r2SCAN gives BeCo2O4 [Fd-3m] a net magnetic moment of 0.0 μB per atom.

r2SCAN predicts that F1 S1 Tb1 [P4/nmm, No. 129] has a formation energy of -3.4 eV per atom.

r2SCAN gives Si1 Tc2 Zr1 [Cmcm, No. 63] a net magnetic moment of 0.0 μB per atom.

r2SCAN+rVV10 gives Br1 C1 Ta1 [P3m1, No. 156] a net magnetic moment of 0.0 μB per atom.

r2SCAN+rVV10 predicts that RbAuBr4 [P21/c] has a calculated band gap of 1.6 eV.

r2SCAN+U+rVV10 predicts that Co1 I6 Pt1 [C2, No. 5] has a net magnetic moment of 0.0 μB per atom.

r2SCAN with independent particles and G0W0's gap, where absorption reaches 1 per μm gives Cd3 Cs2 Nb2 S9 [P1, No. 1] (gap: G0W0, wavelength: 589, thickness: 500) a photon energy at which absorption reaches 1 per μm of 3.62 eV.

PBE gives Co1 La1 Sn1 [Pnma, No. 62] (NSP calculation) a volume of 22 Å³ per atom.

PBE gives V4B5C [Cmcm] a volume of 8 Å³ per atom.

PBE gives O7 S2 Sn1 [Cc, No. 9] a density of 2.73 g/cm³, an energy above competing phases of 25 meV/atom and a cohesive energy of 4.37 eV/atom.

r2SCAN+rVV10 predicts that O2 Se1 [Ama2, No. 40] has a formation energy of -0.7 eV per atom. Experimentally, O2 Se1 (P42/mbc) has a formation enthalpy of -230 kJ/mol (298 K).

r2SCAN+rVV10 gives B2 K1 Na1 S4 [C2, No. 5] a formation energy of -0.9 eV per atom.

r2SCAN predicts that Li6Zn5O8 [P1] has an energy above competing phases of 47 meV/atom.

r2SCAN predicts that B1 C2 Sc1 [Amm2, No. 38] has a density of 3.67 g/cm³, an energy above competing phases of 525 meV/atom, a cohesive energy of 6.37 eV/atom and a states at Fermi level of 0.26 per eV per atom.

HSE06 predicts that Sr2CuO2F2 [Cmce] (remark: from a coarse k-mesh) has a mean altermagnetic splitting in HSE06 of 0.002 eV.

r2SCAN gives N6 Ra1 [C2/m, No. 12] a density of 3.92 g/cm³ and a cohesive energy of 4.49 eV/atom.

r2SCAN gives CsSc2F7 [P4/mmm] a density of 3.35 g/cm³, an energy above competing phases of 12 meV/atom and a cohesive energy of 5.53 eV/atom.

HSE06 predicts that Au3 Cs3 P1 Sb1 [R3m, No. 160] has a net magnetic moment of 0.0 μB per atom.

r2SCAN+U gives Co1 F4 [R-3, No. 148] a formation energy of -1.6 eV per atom.

r2SCAN predicts that MnRhIr [P4mm] has a density of 14.22 g/cm³, an energy above competing phases of 19 meV/atom, a cohesive energy of 5.57 eV/atom and a states at Fermi level of 0.76 per eV per atom.

r2SCAN gives Cr4 P2 Zr1 [P42/mnm, No. 136] a formation energy of -0.6 eV per atom.

r2SCAN predicts that C1 O3 Pb1 [P212121, No. 19] has a net magnetic moment of 0.0 μB per atom.

r2SCAN predicts that SnSb3 [R-3m] has a formation energy of 0.0 eV per atom.

the filling of voids (a learned potential's choice of filling) gives LiMn(CO3)2 [P-1] (element: Li) a Li atoms taken up per formula unit of 1.